r²SCAN predicts that O-doped wurtzite AlN with O on 6.25% of anion sites and charge-compensating vacancies on 2.08% of cation sites ((0001) film at -1% biaxial strain, Al47N45O3 cell, uniform polarization reversal through the layered hexagonal structure) (remark: not checked against measurements) has a polarization reversal barrier of 486.5 meV per formula unit and an end-point energy difference of the switching path (final minus initial) at fixed dopant arrangement of 0.0 meV per formula unit. r2SCAN on HSE06 geometries predicts that interstitial Ru in α-Al2O3 (R-3c) (charge +1, spin 1/2, about Ci symmetry, nucleus: Ru with 6 O at 2.08 to 2.23 Å and 2 Al at 2.23 to 2.24 Å, part of the defect and with the most spin) (remark: not checked against measurements; the sign means little, as η is near 1) has a ¹⁰¹Ru quadrupole coupling constant CQ of -122 MHz.